DFT results

isolated slab with 8 metal-atom layers built from bulk P42/nmc HfO2 in the (112) orientation, indexed on a 3.6 × 3.6 × 5.2 Å cell, with 3 NH3 taken up on each face per 36 Å² cell / r2SCAN on r2SCAN+rVV10 geometries (remark: not checked against measurements; the film left that phase as it relaxed, and what it became depends on the search) / slab energy in excess of the bulk crystal and free NH3 at 0 K, divided by the total area of both surfaces 0.019 J m-2 / relative energy (references: bulk monoclinic P21/c and free NH3, 0 K) 152.9 meV per cation / ΔE per adsorbed NH3 with respect to the clean film (negative when adsorption is favored) -1.373 eV
free-standing (001) slab of polar orthorhombic (Pca21) ZrO2 with 2 cation layers, polar axis c, with 2 × (O replaced by 2 F) on each face per 27 Å² cell, faces named by its polarization as cut / one-shot HSE06 on r2SCAN+rVV10 orbitals and geometries (remark: not checked against measurements; the film left that phase as it relaxed, and what it became depends on the search) / excess energy normalised to surface area, averaged over both sides, taking the crystal and free HF and H2O at 0 K as zero -1.454 J m-2 / energy with respect to the bulk monoclinic (P21/c) phase and isolated HF and H2O molecules at 0 K -1148.8 meV per cation
free-standing (111) slab of polar orthorhombic (Pca21) Hf0.5Zr0.5O2 with 5 cation layers, polar axis c, Hf and Zr in alternate planes, with 4 × (O added as a peroxide) on each face per 45 Å² cell / r2SCAN+rVV10 (remark: not checked against measurements; includes the effect of the field from its faces' net charge) / slab energy in excess of the bulk crystal and free O2 at 0 K, divided by the total area of both surfaces 2.319 J m-2 / relative energy (references: bulk monoclinic P21/c and free O2, 0 K) 695.7 meV per cation / ΔE_rxn for bare film + O2 → surface peroxide, per O added (negative if exothermic) 0.465 eV